CdCl6Nb2 (space group C2/m, no. 12); rVV10; density of states within about 0.2 eV of the Fermi energy: 0.337 states/eV per atom
1T-SiTe2, uniaxial strain ∥ [11-20]: +2%; HSE06+D3(BJ); density of states within about 0.2 eV of the Fermi energy: 0.315 states/eV per atom; mean magnitude of the group velocity on the Fermi surface: 5.320 10⁵ m/s; elastic strain energy: 1.159 meV atom⁻¹; applied uniaxial stress (σ > 0 for tension): 1.044 GPa